Computed values

compound	space group	case	method	remark	result
Cu2ZnIn2S5	Cm	Ni on In's site	r²SCAN, against HSE06's band edges	-	acceptor transition level relative to the valence band maximum 0.45 eV; distance of the deepest charge transition level from the closer band edge 0.45 eV; defect emission peak energy 0.40 eV; defect capture barrier E_b (classical) 0.13 eV
triclinic AgCu3In4Te8	P1	interstitial F atom (F(i))	a hydrogen-like model (on r²SCAN+rVV10's band mass)	a hydrogen-like estimate	acceptor transition level relative to the valence band maximum 0.04 eV; distance of the deepest charge transition level from the closer band edge 0.04 eV